tetragonal Mg2GeSiAs4 (space group I-4, no. 82)
functional: DFT-r2SCAN
G_VRH: 30.69 GPa
VRH Young's modulus: 79.20 GPa
elastic modulus C11: 99.21 GPa
elastic modulus C12: 44.95 GPa
elastic modulus C13: 51.55 GPa
elastic modulus C33: 75.50 GPa

tetragonal NiPt3Co2 (space group P4/mmm, no. 123)
functional: EAM (force field)
G_VRH: 62.96 GPa
VRH Young's modulus: 172.9 GPa
elastic modulus C11: 330.3 GPa
elastic modulus C12: 161.4 GPa
elastic modulus C13: 205.2 GPa
elastic modulus C33: 252.0 GPa

tetragonal Cu2Fe4ScZr5 (space group I4/mmm, no. 139)
functional: SevenNet-0 (machine-learned potential)
G_VRH: 10.64 GPa
VRH Young's modulus: 31.12 GPa
ω_max(Γ) of the simulation cell: 234.0 cm⁻¹
mixing energy relative to Sc3Fe2Cu and Zr3Fe2Cu in the P4/mmm structure: -10.76 meV atom⁻¹
Voigt-Reuss-Hill Poisson ratio ν_VRH: 0.462

tetragonal Cd3Mg2S4Te (space group I-4m2, no. 119)
functional: PET-OMat-S (machine-learned potential)
G_VRH: 15.73 GPa
VRH Young's modulus: 42.64 GPa
elastic modulus C11: 79.25 GPa
elastic modulus C12: 29.28 GPa
elastic modulus C13: 41.64 GPa
elastic modulus C33: 58.68 GPa

monoclinic Ti5MgN6 (space group C2/m, no. 12)
functional: SevenNet-0 (machine-learned potential)
G_VRH: 136.6 GPa
VRH Young's modulus: 347.9 GPa
Voigt-Reuss-Hill Poisson ratio ν_VRH: 0.274
polycrystalline longitudinal sound velocity: 9.400 km s⁻¹
polycrystalline transverse sound velocity: 5.249 km s⁻¹
Debye temperature ΘD from the average sound velocity: 815.6 K

monoclinic BaNaBO3 (space group C2/m, no. 12)
functional: SevenNet-l3i5 (machine-learned potential)
G_VRH: 26.83 GPa
VRH Young's modulus: 70.60 GPa
Voigt-Reuss-Hill Poisson ratio ν_VRH: 0.316
polycrystalline longitudinal sound velocity: 4.809 km s⁻¹
polycrystalline transverse sound velocity: 2.497 km s⁻¹
Debye temperature ΘD from the average sound velocity: 344.5 K

orthorhombic CdMg2S2Se (space group Cmc21, no. 36)
functional: MACE-MPA-0+D3(BJ) (machine-learned potential)
G_VRH: 15.12 GPa
VRH Young's modulus: 41.42 GPa
Voigt-Reuss-Hill Poisson ratio ν_VRH: 0.369
polycrystalline longitudinal sound velocity: 4.612 km s⁻¹
polycrystalline transverse sound velocity: 2.099 km s⁻¹
Debye temperature ΘD from the average sound velocity: 242.5 K

ScIrGa2 (space group P21/m)
functional: PET-OMAD-S (machine-learned potential)
G_VRH: 37.03 GPa
VRH Young's modulus: 100.7 GPa
Voigt-Reuss-Hill Poisson ratio ν_VRH: 0.360
polycrystalline longitudinal sound velocity: 4.214 km s⁻¹
polycrystalline transverse sound velocity: 1.969 km s⁻¹
Debye temperature ΘD from the average sound velocity: 259.9 K

tetragonal Ag4W4ZrHf3 (space group I4mm, no. 107)
functional: PET-OMat-S (machine-learned potential)
G_VRH: 59.65 GPa
VRH Young's modulus: 158.2 GPa
ω_max(Γ) of the simulation cell: 205.3 cm⁻¹
mixing energy relative to HfWAg and ZrWAg in the P4/nmm structure: 1.903 meV atom⁻¹
Voigt-Reuss-Hill Poisson ratio ν_VRH: 0.326
polycrystalline longitudinal sound velocity: 4.122 km s⁻¹

Pt3Cu4 (space group R3m)
functional: PET-OMat-S (machine-learned potential)
G_VRH: 69.17 GPa
VRH Young's modulus: 184.2 GPa
elastic modulus C11: 319.6 GPa
elastic modulus C12: 128.1 GPa
elastic modulus C13: 120.0 GPa
elastic modulus C33: 270.4 GPa

orthorhombic HgCu2GeS2Te2 (space group Fmm2, no. 42)
functional: MACE-MPA-0 (machine-learned potential)
G_VRH: 15.58 GPa
VRH Young's modulus: 42.06 GPa
Voigt-Reuss-Hill Poisson ratio ν_VRH: 0.349
polycrystalline longitudinal sound velocity: 3.363 km s⁻¹
polycrystalline transverse sound velocity: 1.618 km s⁻¹
Debye temperature ΘD from the average sound velocity: 185.0 K

cubic PtFeMnTi (space group F-43m, no. 216)
functional: PET-OMat-S (machine-learned potential)
G_VRH: 49.30 GPa
VRH Young's modulus: 133.7 GPa
elastic modulus C11: 184.0 GPa
elastic modulus C12: 139.6 GPa
elastic modulus C44: 83.44 GPa
Voigt-Reuss-Hill Poisson ratio ν_VRH: 0.356

RbKMg2Sb2 (space group P4mm)
functional: DFT-PBEsol
G_VRH: 14.23 GPa
VRH Young's modulus: 35.39 GPa
elastic modulus C11: 54.00 GPa
elastic modulus C12: 7.83 GPa
elastic modulus C13: 13.59 GPa
elastic modulus C33: 32.26 GPa

orthorhombic SnZrS4 (space group Imma, no. 74)
functional: MACE-MPA-0 (machine-learned potential)
G_VRH: 22.74 GPa
VRH Young's modulus: 57.27 GPa
Voigt-Reuss-Hill Poisson ratio ν_VRH: 0.259
polycrystalline longitudinal sound velocity: 4.258 km s⁻¹
polycrystalline transverse sound velocity: 2.428 km s⁻¹
Debye temperature ΘD from the average sound velocity: 277.5 K

LuInTeSe (space group Cm)
functional: PET-OMAD-S (machine-learned potential)
G_VRH: 13.32 GPa
VRH Young's modulus: 34.10 GPa
ω_max(Γ) of the simulation cell: 153.8 cm⁻¹
Voigt-Reuss-Hill Poisson ratio ν_VRH: 0.281
polycrystalline longitudinal sound velocity: 2.477 km s⁻¹
polycrystalline transverse sound velocity: 1.368 km s⁻¹

Ag2FeCuAs2O8 (space group P-4)
functional: PET-OMat-S (machine-learned potential)
remark: doubtful: it relaxed to a cell whose proportions differ from the given one's by over 8%
G_VRH: 14.81 GPa
VRH Young's modulus: 40.42 GPa
ω_max(Γ) of the simulation cell: 755.6 cm⁻¹
Voigt-Reuss-Hill Poisson ratio ν_VRH: 0.364
polycrystalline longitudinal sound velocity: 3.808 km s⁻¹
polycrystalline transverse sound velocity: 1.759 km s⁻¹

hexagonal In3NiRh2Mg3 (space group P-62m, no. 189)
functional: DFT-PBEsol
G_VRH: 38.01 GPa
VRH Young's modulus: 101.0 GPa
elastic modulus C11: 167.4 GPa
elastic modulus C12: 88.06 GPa
elastic modulus C13: 74.60 GPa
elastic modulus C33: 108.5 GPa

monoclinic Al2Cu2SeTe3 (space group C2, no. 5)
functional: GAM
G_VRH: 23.46 GPa
VRH Young's modulus: 58.91 GPa
Voigt-Reuss-Hill Poisson ratio ν_VRH: 0.256

monoclinic Fe2YLaCGe2 (space group Cm, no. 8)
functional: PET-OMat-S (machine-learned potential)
G_VRH: 55.12 GPa
VRH Young's modulus: 139.0 GPa
Voigt-Reuss-Hill Poisson ratio ν_VRH: 0.261
polycrystalline longitudinal sound velocity: 4.996 km s⁻¹
polycrystalline transverse sound velocity: 2.843 km s⁻¹
Debye temperature ΘD from the average sound velocity: 363.9 K

monoclinic SnPbSSe (space group Cm, no. 8)
functional: DFT-PBEsol
G_VRH: 31.91 GPa
VRH Young's modulus: 80.75 GPa
Voigt-Reuss-Hill Poisson ratio ν_VRH: 0.265
polycrystalline longitudinal sound velocity: 3.778 km s⁻¹
polycrystalline transverse sound velocity: 2.136 km s⁻¹
Debye temperature ΘD from the average sound velocity: 238.9 K

rhombohedral Zn4HgS3Te2 (space group R3m, no. 160)
functional: SevenNet-l3i5 (machine-learned potential)
G_VRH: 18.28 GPa
VRH Young's modulus: 49.07 GPa
elastic modulus C11: 75.26 GPa
elastic modulus C12: 43.00 GPa
elastic modulus C13: 34.50 GPa
elastic modulus C33: 91.08 GPa

tetragonal TlHg2AgS4 (space group I-42m, no. 121)
functional: PET-OMat-S (machine-learned potential)
G_VRH: 16.21 GPa
VRH Young's modulus: 43.71 GPa
elastic modulus C11: 59.55 GPa
elastic modulus C12: 42.38 GPa
elastic modulus C13: 41.99 GPa
elastic modulus C33: 59.86 GPa

tetragonal Zn2HgMgTe4 (space group I-42m, no. 121)
functional: PET-OMat-S+D3(BJ) (machine-learned potential)
G_VRH: 16.73 GPa
VRH Young's modulus: 44.42 GPa
elastic modulus C11: 54.62 GPa
elastic modulus C12: 36.00 GPa
elastic modulus C13: 36.23 GPa
elastic modulus C33: 59.78 GPa

monoclinic SnInPt2Ba (space group P21/m, no. 11)
functional: SevenNet-0 (machine-learned potential)
G_VRH: 18.16 GPa
VRH Young's modulus: 50.42 GPa
Voigt-Reuss-Hill Poisson ratio ν_VRH: 0.389
polycrystalline longitudinal sound velocity: 3.134 km s⁻¹
polycrystalline transverse sound velocity: 1.338 km s⁻¹
Debye temperature ΘD from the average sound velocity: 154.2 K